First-principles data

## amorphous HfSiO4 covered by Rh
r²SCAN with HSE06 band edges results
remark: a learned potential made the glass; doubtful
barrier height ΦBp: 3.692 eV

## amorphous SiO2 covered by Al3Pt
r²SCAN with HSE06 band edges results
remark: a learned potential made the glass; doubtful
barrier height ΦBp: 5.13 eV